1. PbSnS2 (space group Amm2), (010) surface, 6.1 Å film: rVV10 ionisation energy 5.0 eV
2. TaSbO5 (space group Pm): DFT-PBE unit cell dimension a 3.895 Å, b-axis lattice constant 3.863 Å, unit cell dimension c 6.817 Å